DFT results

Cu (copper) [Fm-3m], atomic F adsorbate on the (100)-oriented surface, stepped (9 -1 1) surface without reconstruction, 11.4 Å terraces, step edges parallel to [011], one F for every 7.6 Å of step, at the terrace center and 2-fold coordinated by terrace Cu | RPBE on rescaled PBEsol geometries (remark: not checked against measurements) | relative energy ΔE with respect to the most favorable terrace site 0.00 eV